Simulation summary

Within ωB97X-D3(BJ), gaseous Mo(CO)3(PMe3)⁻ (doublet, anion of: tricarbonyl(trimethylphosphine)molybdenum) is found to have a max. bond angle C-Mo-P of 176 °.

The reaction OH(surface) + HCl(g) → Cl(surface) + H2O(g) on Si0.5Ge0.5(100), with OH on each dimer's Si and H on its Ge, on alternate sides of the row, after replacing 2.4 OH per nm² by Cl (1.23 nm² cell) was studied in rev-vdW-DF2//r2SCAN+rVV10 (remark: r2SCAN+rVV10 missed its lab check on metals; one random arrangement of the alloy), where its mean energy of reaction for building up this coverage from zero equals -0.25 eV and its avg. reaction energy, initial coverage 1.6 nm⁻², final coverage as stated equals -0.25 eV.

Within scalar-relativistic MP2, an isolated system of one neutral titanium atom and one neutral technetium atom (lowest-energy state found, zero impact parameter, as a function of c.m. collision energy) (remark: not checked against measurements; less sure, as one determinant describes the pair poorly; far from CCSD(T), as second order isn't enough) is found to have a r_min at 1 eV of 1.416 angstrom, a r_min at 3 eV of 1.387 angstrom and a r_min at 10 eV of 1.313 angstrom.

Within optB88-vdW//rev-vdW-DF2, the reaction Mo(N(CH3)2)3* → Mo(N(CH3)2)2* + N(CH3)2* on Mo(321) (remark: this method puts whole depositions too far uphill) is found to have a reaction energy with each species adsorbed separately of -1.25 eV.

Within r²SCAN, Sc on Si's site in beta-Si3N4 (P63/m) (net spin 1 μB at charge 0 and 0 μB at charge -1) is found to have a configuration-coordinate difference ΔQ between the q = 0 and q = -1 equilibrium geometries of 0.79 amu^½ Å and a largest single-atom relaxation between charge states 0 and -1 of 0.08 angstrom.

Within transition-state theory on RPBE//r2SCAN+rVV10, the etch step (*O)3Si(OH) + HF(g) → (*O)2SiF(OH) + *OH (HF breaking the Si-O back bond) on a-SiO₂ with a free-OH surface coverage of 1.4 groups/nm² (scission of the 1.66 Å bond at the Si with starting Si-O bonds of 1.62, 1.63, 1.65 and 1.66 Å, in-plane cell area 1.45 nm²) (remark: r2SCAN+rVV10 missed its lab check on barriers; one patch of a glass that a learned potential made; one site of one small amorphous model; the surface is metastable, as it has a lower form) is found to have a log₁₀ of the barrier-crossing rate (s⁻¹ per free site) from the gas phase at 25 °C and 1 Torr of -11.2, a log₁₀ of the barrier-crossing rate (s⁻¹ per free site) from the gas phase at 250 °C and 1 Torr of -5.4 and a log₁₀ of the barrier-crossing rate (s⁻¹ per free site) from the gas phase at 600 °C and 1 Torr of -2.2.

A vacant hafnium site (Va_Hf) in monoclinic HfO₂ (charge -1, spin 1/2, about C1 symmetry, nucleus: Hf with 7 O at 2.04 to 2.36 Å, 3.3 Å from the atom with the most spin) was studied in HSE (remark: the state is in doubt), where its spin density integrated over the atom's Voronoi cell equals -0.001 electrons and its N_d↑ − N_d↓ in the atom's PAW sphere equals -0.001 electrons.

Within HSE, the tantalum interstitial (Taᵢ) in diamond cubic Si (energetically preferred configuration in each charge state) is found to have a relaxation volume in charge state +2 with the Fermi level at the valence band maximum of 11.4 Å³, a relaxation volume ΔV_rel of the +2 charge state, Fermi energy at the conduction band edge of 5.7 Å³, a gradient of formation energy against tensile biaxial strain, (001) plane, charge +2, p-type limit (E_F at VBM) of -88 meV/% and a dE_f/dε (uniaxial stress ∥ [110], tensile ε > 0, q = +2, E_F = E_VBM) of -41 meV/%.